According to r²SCAN+rVV10, Li₄SbBr in I4₁/a, tetragonal has a ρ_calc of 2.74 g/cm3 and an atomization energy per atom of 2.77 eV/atom.